First-principles data

HfNi6Ge6 (P6/mmm) (-1.5% biaxial strain in the (0001) plane) was studied in r²SCAN+SOC, where its computed energy band gap equals 0.00 eV.

Within rev-vdW-DF2, CuO2 (I4_1/amd) is found to have a computed energy band gap of 0.00 eV.

C4H6N4O3S2 (P-1) (at 1 GPa) was studied in HSE06+D3, where its computed energy band gap equals 4.44 eV.

Within r²SCAN+rVV10, SrCaP4 (C2) (at 3 GPa) is found to have a computed energy band gap of 0.00 eV.